DFT results

| compound | space group | case | functional | result |
|---|---|---|---|---|
| SnZnIn2N4 | Pm, No. 6 | - | HSEsol | theoretical band gap 0.53 eV |
| InHf4C2Se | P-6m2, No. 187 | - | GGA-PBEsol | elastic tensor component C33 286.4 GPa; elastic tensor component C44 111.9 GPa; ν (Hill average) 0.206; polycrystalline longitudinal sound velocity 5.060 km s⁻¹; transverse elastic wave velocity in the polycrystal 3.078 km s⁻¹; θD from the mean sound velocity 398.8 K |
| LaYTa2O8 | P2 | +2.4% biaxial strain in the (001) plane | DD-RSH-CAM | theoretical band gap 6.84 eV |
| orthorhombic BeSiN2 | - | - | r²SCAN | lowest q = 0 optical phonon frequency ν_opt (minus sign if imaginary) 303.9 cm-1 |